Computed values

When gaseous APTES (name: (3-aminopropyl)triethoxysilane) is calculated with ωB97X-D3(BJ), the carbon–nitrogen bond length is 1.461 Å, the nitrogen–hydrogen bond length is 1.014 Å, the shortest bond distance r(C–H) is 1.100 Å, the length of the longest C–H bond is 1.105 Å, the minimum bond length d_min(C–C) is 1.519 Å and the longest C–C bond distance is 1.537 Å.

When gaseous H2NCH2CH2NH2⁺ (doublet, cation of: ethylenediamine) is calculated with ωB97X-D3(BJ), the carbon–nitrogen bond length is 1.347 Å, the nitrogen–hydrogen bond length is 1.009 Å, the carbon–hydrogen bond length is 1.086 Å and the C–C distance is 1.914 Å.